Ga₅MoSc₂ (space group I4mm), magnesium at the scandium position, sublattice concentration 1/8 by GGA-PBEsol → mean density of states in a window of roughly ±0.4 eV centred on E_F 0.410 states/eV per atom
Al₇Ni₅Rh₂ (space group P2/m) by r²SCAN → mean density of states in a window of roughly ±0.4 eV centred on E_F 0.425 states/eV per atom
Ga2AlN2As (space group Pm), neutral Al-on-Ga antisite (site 3 of 4), 24-atom cell by DFT-LDA → mean density of states in a window of roughly ±0.4 eV centred on E_F 0.082 states/eV per atom
Au₃RhHf₂ (space group P4mm), scandium at the hafnium position (next to 6 Au and 4 Rh), sublattice concentration 1/8 by HSE → mean density of states in a window of roughly ±0.4 eV centred on E_F 0.326 states/eV per atom
ZnBaGe₃ (space group I4mm), aluminum at the zinc position, sublattice concentration 1/5 by r²SCAN → mean density of states in a window of roughly ±0.4 eV centred on E_F 0.293 states/eV per atom
Bi₂ZnSr (space group I4/mmm), neutral carbon interstitial, 32 atoms per supercell by HSE → mean density of states in a window of roughly ±0.4 eV centred on E_F 0.183 states/eV per atom
HfRu6Zn (space group P-6m2) by WC → mean density of states in a window of roughly ±0.4 eV centred on E_F 1.148 states/eV per atom
PdSi2P3 (space group Imm2), neutral Si interstitial, 30-atom cell by GGA-PBEsol (remark: doubtful: the average over energy may be far from the value at the Fermi level itself, and can even change the other way) → mean density of states in a window of roughly ±0.4 eV centred on E_F 0.170 states/eV per atom